2H-MoSe₂ (P63/mmc) with a substitutional Ta_Mo density of 5.0×10²⁰ cm⁻³ (3.12% of the Mo sublattice), bulk layered host at its undoped r2SCAN+rVV10 lattice constants, regularly spaced neutral dopants, without spin-orbit effects | TASK on r²SCAN+rVV10 geometries (remark: the same calculation in HSE06 missed its lab check) | optical effective mass along c of the undoped host in the rigid-band approximation at the same hole concentration 1.30 m_e | m_opt,⊥c of the pristine host under rigid-band hole doping to the same carrier concentration 0.833 m_e
R3m InGaZnO₄ with 11.1% of the In atoms replaced by Nb (1.4×10²¹ cm⁻³), crystal with separate Ga and Zn layers, neutral dopants in a periodic supercell, undoped r2SCAN lattice parameters, C_s site symmetry, without SOC | r²SCAN (remark: the same calculation in HSE06 missed its lab check; another form is close in energy, and other methods may prefer it) | Drude effective mass in the c direction of the dopant-free host with the same number of electrons in rigid bands 0.519 m_e | optical effective mass normal to c of the undoped host at the same electron density in the rigid-band approximation 0.444 m_e
R3m InGaZnO₄ with 11.1% of the In atoms replaced by Hf (1.4×10²¹ cm⁻³), crystal with separate Ga and Zn layers, neutral dopants in a periodic supercell, undoped r2SCAN lattice parameters, C_s site symmetry, without SOC | HSE06 on r²SCAN geometries (remark: this method missed its lab check; another form is close in energy, and other methods may prefer it) | Drude effective mass in the c direction of the dopant-free host with the same number of electrons in rigid bands 0.534 m_e | optical effective mass normal to c of the undoped host at the same electron density in the rigid-band approximation 0.424 m_e
ZnO (P63mc) with La on 6.25% of the Zn sites (2.6×10²¹ cm⁻³), periodic array of neutral dopants, at the undoped r2SCAN lattice, no spin-orbit coupling | r²SCAN (remark: the same calculation in HSE06 missed its lab check) | Drude effective mass in the c direction of the dopant-free host with the same number of electrons in rigid bands 0.570 m_e | optical effective mass normal to c of the undoped host at the same electron density in the rigid-band approximation 0.592 m_e
heavily Bi-doped Si₃Ge (P-4m2) with 2.08% substitution on the Si sublattice (7.5×10²⁰ cm⁻³), ordered alloy, periodic array of neutral dopants, site beside 2 Si and 2 Ge, at the undoped r2SCAN lattice, site symmetry mm2, no spin-orbit coupling | TASK on r²SCAN geometries (remark: the same calculation in HSE06 missed its lab check; another form is close in energy, and other methods may prefer it) | Drude effective mass in the c direction of the dopant-free host with the same number of electrons in rigid bands 0.404 m_e | optical effective mass normal to c of the undoped host at the same electron density in the rigid-band approximation 0.450 m_e
R3m InGaZnO₄ with 25% of the Ga atoms replaced by Ti (3.1×10²¹ cm⁻³), crystal with separate Ga and Zn layers, neutral dopants in a periodic supercell, undoped r2SCAN lattice parameters, without SOC | TASK on r²SCAN geometries (remark: the same calculation in HSE06 missed its lab check; dopant states pin the Fermi level, so the carrier count is an estimate) | Drude effective mass in the c direction of the dopant-free host with the same number of electrons in rigid bands 0.492 m_e | optical effective mass normal to c of the undoped host at the same electron density in the rigid-band approximation 0.432 m_e
2H-MoS2 (P63/mmc) with Ta on 2% of the Mo sites (3.7×10²⁰ cm⁻³), bulk layered crystal, periodic array of neutral dopants, at the undoped r2SCAN+rVV10 lattice, no spin-orbit coupling | TASK on r²SCAN+rVV10 geometries (remark: the same calculation in HSE06 missed its lab check) | optical effective mass along c of the undoped host in the rigid-band approximation at the same hole concentration 0.874 m_e | m_opt,⊥c of the pristine host under rigid-band hole doping to the same carrier concentration 0.703 m_e
R3m InGaZnO₄ with 25% of the Zn atoms replaced by Ta (3.1×10²¹ cm⁻³), crystal with separate Ga and Zn layers, neutral dopants in a periodic supercell, undoped r2SCAN lattice parameters, C_s site symmetry, without SOC | TASK on r²SCAN geometries (remark: the same calculation in HSE06 missed its lab check; another form is close in energy, and other methods may prefer it; dopant states pin the Fermi level, so the carrier count is an estimate) | Drude effective mass in the c direction of the dopant-free host with the same number of electrons in rigid bands 1.05 m_e | optical effective mass normal to c of the undoped host at the same electron density in the rigid-band approximation 0.623 m_e
4H polytype of SiC (P6₃mc) with arsenic substituted for 2.78% of its carbon atoms (1.3×10²¹ dopants per cm³), ordered neutral h-site dopants, 4 Si neighbors, undoped-host lattice (r2SCAN), site sym. 3m, w/o SOC | HSE06 on r²SCAN geometries (remark: this method missed its lab check; another form is close in energy, and other methods may prefer it) | Drude effective mass in the c direction of the dopant-free host with the same number of electrons in rigid bands 0.695 m_e | optical effective mass normal to c of the undoped host at the same electron density in the rigid-band approximation 0.365 m_e
4H polytype of SiC (P6₃mc) with arsenic substituted for 6.25% of its silicon atoms (3.0×10²¹ dopants per cm³), neutral dopant in a periodic supercell, quasi-cubic site with 4 C neighbors, undoped r2SCAN lattice parameters, 3m site symmetry, without SOC | HSE06 on r²SCAN geometries (remark: this method missed its lab check; another form is close in energy, and other methods may prefer it) | Drude effective mass in the c direction of the dopant-free host with the same number of electrons in rigid bands 1.37 m_e | optical effective mass normal to c of the undoped host at the same electron density in the rigid-band approximation 0.377 m_e
GaN (space group P6_3mc) doped with 9.2×10²⁰ cm⁻³ of Si replacing 2.08% of the Ga atoms, non-SOC calculation, ordered array of neutral impurities, host at its undoped r2SCAN lattice constants | LAK on r²SCAN geometries (remark: the same calculation in HSE06 missed its lab check) | Drude effective mass in the c direction of the dopant-free host with the same number of electrons in rigid bands 0.390 m_e | optical effective mass normal to c of the undoped host at the same electron density in the rigid-band approximation 0.437 m_e
V-doped 2H-MoSe₂ (P63/mmc, 12.5% of Mo sites substituted, 2.0×10²¹ cm⁻³), bulk layered host at its undoped r2SCAN+rVV10 lattice constants, regularly spaced neutral dopants, without spin-orbit effects | LAK on r²SCAN+rVV10 geometries (remark: the same calculation in HSE06 missed its lab check) | optical effective mass along c of the undoped host in the rigid-band approximation at the same hole concentration 1.57 m_e | m_opt,⊥c of the pristine host under rigid-band hole doping to the same carrier concentration 0.903 m_e
Br-doped SnO₂ (P42/mnm, 3.12% of O sites substituted, 1.7×10²¹ cm⁻³), periodic array of neutral dopants, at the undoped r2SCAN lattice, site symmetry m, no spin-orbit coupling | r²SCAN (remark: the same calculation in HSE06 missed its lab check; another form is close in energy, and other methods may prefer it) | Drude effective mass in the c direction of the dopant-free host with the same number of electrons in rigid bands 0.399 m_e | optical effective mass normal to c of the undoped host at the same electron density in the rigid-band approximation 0.489 m_e
InGaZnO4 (R3m) with Sc on 25% of the Zn sites (3.1×10²¹ cm⁻³), crystal with Ga and Zn in separate layers, periodic array of neutral dopants, at the undoped r2SCAN lattice, no spin-orbit coupling | HSE06 on r²SCAN geometries (remark: this method missed its lab check) | Drude effective mass in the c direction of the dopant-free host with the same number of electrons in rigid bands 1.05 m_e | optical effective mass normal to c of the undoped host at the same electron density in the rigid-band approximation 0.532 m_e
2H-MoTe2 (P63/mmc) with Ta on 3.12% of the Mo sites (4.1×10²⁰ cm⁻³), bulk layered crystal, periodic array of neutral dopants, at the undoped r2SCAN+rVV10 lattice, no spin-orbit coupling | TASK on r²SCAN+rVV10 geometries (remark: the same calculation in HSE06 missed its lab check) | optical effective mass along c of the undoped host in the rigid-band approximation at the same hole concentration 1.79 m_e | m_opt,⊥c of the pristine host under rigid-band hole doping to the same carrier concentration 0.926 m_e
Al-doped Si₃Ge (P-4m2, 1.5×10²¹ cm⁻³, 12.5% of Ge sites substituted), ordered alloy supercell, periodic charge-neutral doping, pristine r2SCAN lattice constants, SOC not included | LAK on r²SCAN geometries (remark: the same calculation in HSE06 missed its lab check) | optical effective mass along c of the undoped host in the rigid-band approximation at the same hole concentration 0.390 m_e | m_opt,⊥c of the pristine host under rigid-band hole doping to the same carrier concentration 0.388 m_e
R3m InGaZnO₄ with 25% of the Zn atoms replaced by Si (3.1×10²¹ cm⁻³), crystal with separate Ga and Zn layers, neutral dopants in a periodic supercell, undoped r2SCAN lattice parameters, without SOC | HSE06 on r²SCAN geometries (remark: this method missed its lab check) | Drude effective mass in the c direction of the dopant-free host with the same number of electrons in rigid bands 1.05 m_e | optical effective mass normal to c of the undoped host at the same electron density in the rigid-band approximation 0.673 m_e
ZnO (P63mc) with Hf on 2.78% of the Zn sites (1.2×10²¹ cm⁻³), periodic array of neutral dopants, at the undoped r2SCAN lattice, no spin-orbit coupling | r²SCAN (remark: the same calculation in HSE06 missed its lab check) | Drude effective mass in the c direction of the dopant-free host with the same number of electrons in rigid bands 0.551 m_e | optical effective mass normal to c of the undoped host at the same electron density in the rigid-band approximation 0.573 m_e
ZnO (P63mc) with Nb on 6.25% of the Zn sites (2.6×10²¹ cm⁻³), periodic array of neutral dopants, at the undoped r2SCAN lattice, no spin-orbit coupling | r²SCAN (remark: the same calculation in HSE06 missed its lab check) | Drude effective mass in the c direction of the dopant-free host with the same number of electrons in rigid bands 0.570 m_e | optical effective mass normal to c of the undoped host at the same electron density in the rigid-band approximation 0.592 m_e
P63mc ZnO containing 1.2×10²¹ cm⁻³ of Ti_Zn substitutional defects (2.78% of Zn sites), non-SOC calculation, ordered array of neutral impurities, host at its undoped r2SCAN lattice constants | LAK on r²SCAN geometries (remark: the same calculation in HSE06 missed its lab check) | Drude effective mass in the c direction of the dopant-free host with the same number of electrons in rigid bands 0.549 m_e | optical effective mass normal to c of the undoped host at the same electron density in the rigid-band approximation 0.567 m_e
2H-WSe₂ (P63/mmc) with a substitutional P_Se density of 5.0×10²⁰ cm⁻³ (1.56% of the Se sublattice), bulk layered host at its undoped r2SCAN+rVV10 lattice constants, regularly spaced neutral dopants, without spin-orbit effects | r²SCAN on r²SCAN+rVV10 geometries (remark: the same calculation in HSE06 missed its lab check) | optical effective mass along c of the undoped host in the rigid-band approximation at the same hole concentration 1.22 m_e | m_opt,⊥c of the pristine host under rigid-band hole doping to the same carrier concentration 0.778 m_e
ZnO (P63mc) with Hf on 2.08% of the Zn sites (8.8×10²⁰ cm⁻³), periodic array of neutral dopants, at the undoped r2SCAN lattice, no spin-orbit coupling | HSE06 on r²SCAN geometries (remark: this method missed its lab check) | Drude effective mass in the c direction of the dopant-free host with the same number of electrons in rigid bands 0.482 m_e | optical effective mass normal to c of the undoped host at the same electron density in the rigid-band approximation 0.501 m_e
4H-SiC (P63mc) with Ga on 2.78% of the Si sites (1.3×10²¹ cm⁻³), periodic array of neutral dopants, site beside 4 C (hexagonal), at the undoped r2SCAN lattice, site symmetry 3m, no spin-orbit coupling | r²SCAN (remark: the same calculation in HSE06 missed its lab check; another form is close in energy, and other methods may prefer it) | optical effective mass along c of the undoped host in the rigid-band approximation at the same hole concentration 0.988 m_e | m_opt,⊥c of the pristine host under rigid-band hole doping to the same carrier concentration 1.11 m_e
Nb-doped 2H-MoS₂ (P63/mmc, 12.5% of Mo sites substituted, 2.3×10²¹ cm⁻³), bulk layered host at its undoped r2SCAN+rVV10 lattice constants, regularly spaced neutral dopants, without spin-orbit effects | HSE06 on r²SCAN+rVV10 geometries (remark: this method missed its lab check) | optical effective mass along c of the undoped host in the rigid-band approximation at the same hole concentration 1.16 m_e | m_opt,⊥c of the pristine host under rigid-band hole doping to the same carrier concentration 0.786 m_e